DFT results

r2SCAN+rVV10 predicts that Cs3TbEr2Se6 (space group C2/m) (remark: 4f levels left out) has a distance to the convex hull of 1 meV atom⁻¹ and a density of 6.00 g cm⁻³.